Calculated properties

With r²SCAN, we obtain for Ca2Pt2Ag (Immm) a magnetic moment of 0.0 μB per atom.
Calculations on Ca3In2Ge3 (No. 62) with r²SCAN yield a magnetic moment of 0.0 μB per atom.
Calculations on interstitial F in YRuO3 (Pnma) with r²SCAN yield an E_bind (single F interstitial) of 0.56 eV, a ΔV on adding one F atom of 7.8 Å3 and a change in total cell magnetisation on addition of one fluorine atom of 1 μB.
With PBE0, we obtain for scheelite-type CaZnF4 a magnetic moment of 0.0 μB per atom.
Calculations on Sc6Ga2O (No. 225) with r²SCAN yield a maximum magnetic moment on an individual atom of 0.28 μB, a magnetization of 0.26 T, a spin polarization ratio at the Fermi energy (absolute value) of 71 % and an energetic preference for ferromagnetism over the lowest-lying alternative ordering of 5 meV per magnetic atom.
With r2SCAN+rVV10, we obtain for In16BAs15 (No. 217) a magnetic moment of 0.0 μB per atom.
With an optimally tuned hybrid (PBE-based), we obtain for Zn3BeS4 (R3m) a tuned SR EXX fraction of 34.2 % and a quadratic spread of the Wannier function used to tune the functional of 2.01 Å².
With r2SCAN+rVV10, we obtain for DyBiSe3 (R3m) an enthalpy of formation of -1.3 eV atom⁻¹.
Calculations on N3SeS4Cl5 (No. 14) with r2SCAN+rVV10 yield a single-particle level of the hole polaron measured from the VBM of 1.77 eV and a self-trapped hole (STH) binding energy of 0.393 eV.
With r2SCAN+rVV10, we obtain for Li2Pb5Cl12 (C2/m) a bulk modulus B_0 of 35 GPa.
With r²SCAN, we obtain for AcCu2Zn9 (No. 141) an enthalpy of formation of -0.3 eV atom⁻¹.
Calculations on MgInGaTe4 (No. 82) with r²SCAN yield an atomic volume of 34 A^3/atom.